Task: estimate the HSE06 on r²SCAN geometries result for a Ga atom (bonded to 4 O; 3.69 Å from the defect) at an O vacancy (charge +2; the missing O was bonded to 3 Ga; nearest metals Ga at 1.8 Å, Ga at 2.0 Å, Ga at 2.4 Å, Ga at 3.2 Å and Ga at 3.2 Å) in amorphous Ga-Zn oxide (Ga:Zn = 5:1) (remark: such values missed their lab check; a learned potential made the glass).
Answer: ⁷¹Ga quadrupole coupling constant (C_Q) 18.9 MHz

Task: estimate the DFT-r2SCAN result for a Ga atom (neighbours O at 1.80, 1.85, 1.88 and 1.90 Å; nearest metal Zn at 3.07 Å; 2.41 Å from the defect) at interstitial H (charge +1; as a hydroxyl; nearest metals Ga at 2.4 Å, Zn at 2.4 Å, Zn at 2.5 Å, Ga at 2.6 Å and Zn at 2.7 Å) in amorphous GaZnO_x (Ga/Zn = 1/5) (remark: such values missed their lab check; a learned potential made the glass).
Answer: ⁷¹Ga quadrupole coupling constant (C_Q) -14.0 MHz and quadrupole asymmetry parameter η 0.86

Q: What does LAK on r²SCAN geometries give for a Ga atom (bonded to 4 O at 1.82 to 1.86 Å) (the 2nd highest in coupling of 3 such) in amorphous multicomponent oxide with In, Ga and Zn cations in a mole ratio of 1:1:2 (quenched structure 7, no defects) (remark: such values missed their lab check; a learned potential made the glass)?
A: The ⁷¹Ga quadrupole coupling constant (C_Q) is -9.8 MHz.

Task: estimate the r²SCAN with semicore states result for a Ga atom (bonded to 4 O at 1.82 to 1.95 Å) in amorphous InGaO_x (In/Ga = 1/1) (quenched structure 8, no defects) (remark: such values missed their lab check; a learned potential made the glass).
Answer: ⁷¹Ga quadrupole coupling constant (C_Q) 15.7 MHz

Task: estimate the LAK on r²SCAN geometries result for a Ga atom (bonded to 4 O; 3.90 Å from the defect) at an O vacancy (charge +2; the missing O was bonded to 3 In and 2 Zn; nearest metals In at 2.3 Å, Zn at 2.5 Å, In at 2.5 Å, Zn at 2.5 Å and In at 2.6 Å) in amorphous multicomponent oxide with In, Ga and Zn cations in a mole ratio of 4:1:1 (remark: such values missed their lab check; a learned potential made the glass; includes a lasting rearrangement of the glass).
Answer: ⁷¹Ga quadrupole coupling constant (C_Q) 21.0 MHz

Task: estimate the LAK on r²SCAN geometries result for a Ga atom (bonded to 5 O; 2.50 Å from the defect) at interstitial H (charge -1; as a hydroxyl; nearest metals Ga at 2.5 Å, Ga at 2.5 Å, Ga at 2.6 Å, Ga at 2.6 Å and Ga at 3.0 Å) in amorphous InGaO_x (In/Ga = 1/5) (remark: such values missed their lab check; a learned potential made the glass; metals trap two of the electrons, and in HSE06 such forms are almost never as stable as charge +1).
Answer: ⁷¹Ga quadrupole coupling constant (C_Q) 19.2 MHz

Task: estimate the LAK on r²SCAN geometries result for a Ga atom (bonded to 4 O; 3.65 Å from the defect) at an O vacancy holding two H (charge 0; as two H on metals; the missing O was bonded to 3 Ga; nearest metals Ga at 2.1 Å, Ga at 2.3 Å, Ga at 2.9 Å, Zn at 3.0 Å and Ga at 3.2 Å) in amorphous multicomponent oxide with In, Ga and Zn cations in a mole ratio of 1:4:1 (remark: such values missed their lab check; a learned potential made the glass; includes a lasting rearrangement of the glass).
Answer: ⁷¹Ga quadrupole coupling constant (C_Q) -18.9 MHz

Q: What does r²SCAN with semicore states give for a Ga atom (bonded to 5 O at 1.83 to 2.11 Å) in amorphous multicomponent oxide with In, Ga and Zn cations in a mole ratio of 2:3:1 (quenched structure 7, no defects) (remark: such values missed their lab check; a learned potential made the glass)?
A: The ⁷¹Ga quadrupole coupling constant (C_Q) is 13.8 MHz.

Q: What does LAK on r²SCAN geometries give for a Ga atom (bonded to 4 O at 1.83 to 1.87 Å) (the highest in coupling of 3 such) in amorphous Ga-Zn oxide (Ga:Zn = 2:1) (defect-free, quenched sample 6) (remark: such values missed their lab check; a learned potential made the glass)?
A: The ⁷¹Ga quadrupole coupling constant (C_Q) is 7.3 MHz.

Task: estimate the LAK on r²SCAN geometries result for a Ga atom (bonded to 5 O at 1.83 to 2.19 Å) in amorphous InGaO_x (In/Ga = 2/1) (quenched structure 7, no defects) (remark: such values missed their lab check; a learned potential made the glass; the sign means little, as η is near 1).
Answer: ⁷¹Ga quadrupole coupling constant (C_Q) 12.1 MHz

Q: What does LAK on r²SCAN geometries give for a Ga atom (bonded to 5 O; 3.56 Å from the defect) at interstitial H (charge +1; as a hydroxyl; nearest metals Ga at 2.5 Å, In at 2.6 Å, Ga at 2.7 Å, Ga at 2.8 Å and In at 3.2 Å) in amorphous InGaO_x (In/Ga = 1/2) (remark: such values missed their lab check; a learned potential made the glass)?
A: The ⁷¹Ga quadrupole coupling constant (C_Q) is 14.7 MHz.

Task: estimate the DFT-r2SCAN result for a Ga atom (bonded to 5 O; 3.89 Å from the defect) at an O vacancy holding one H (charge -1; as H on metal; the missing O was bonded to 2 Ga and 1 Zn; nearest metals Zn at 1.7 Å, Ga at 1.9 Å, Zn at 2.5 Å, Zn at 3.0 Å and Ga at 3.1 Å) in amorphous GaZnO_x (Ga/Zn = 1/1) (remark: such values missed their lab check; a learned potential made the glass; metals trap two of the electrons; includes a lasting rearrangement of the glass).
Answer: ⁷¹Ga quadrupole coupling constant (C_Q) 20.0 MHz and quadrupole asymmetry parameter η 0.87

Task: estimate the LAK on r²SCAN geometries result for a Ga atom (bonded to 6 O at 1.90 to 2.17 Å) in amorphous multicomponent oxide with In, Ga and Zn cations in a mole ratio of 3:1:1 (quenched structure 5, no defects) (remark: such values missed their lab check; a learned potential made the glass).
Answer: ⁷¹Ga quadrupole coupling constant (C_Q) 7.4 MHz

Task: estimate the DFT-r2SCAN result for a Ga atom (bonded to 5 O; 3.76 Å from the defect) at interstitial H (charge -1; as a hydroxyl; nearest metals Zn at 2.4 Å, Zn at 2.6 Å, Ga at 2.7 Å, In at 2.7 Å and In at 3.0 Å) in amorphous multicomponent oxide with In, Ga and Zn cations in a mole ratio of 3:2:1 (remark: such values missed their lab check; a learned potential made the glass; metals trap two of the electrons, and in HSE06 such forms are almost never as stable as charge +1; includes a lasting rearrangement of the glass).
Answer: ⁷¹Ga quadrupole coupling constant (C_Q) 9.7 MHz and quadrupole asymmetry parameter η 0.27

Task: estimate the LAK on r²SCAN geometries result for a Ga atom (bonded to 4 O at 1.83 to 1.87 Å) in Ga2O3 in the amorphous state (quenched structure 5, no defects) (remark: such values missed their lab check; a learned potential made the glass).
Answer: ⁷¹Ga quadrupole coupling constant (C_Q) -18.4 MHz

Q: What does DFT-r2SCAN give for a Ga atom (neighbours O at 1.87, 1.92, 1.96 and 2.02 Å; H at 1.73 Å; nearest metal In at 3.03 Å; 1.73 Å from the defect) at interstitial H (charge -1; as H on metal; nearest metals Ga at 1.7 Å, In at 1.9 Å, In at 2.3 Å, Zn at 3.2 Å and Ga at 3.5 Å) in amorphous In-Ga-Zn oxide (In:Ga:Zn = 3:1:2) (remark: such values missed their lab check; a learned potential made the glass; usually not the lowest form at this charge)?
A: The ⁷¹Ga quadrupole coupling constant (C_Q) is 12.3 MHz and the quadrupole asymmetry parameter η is 0.73.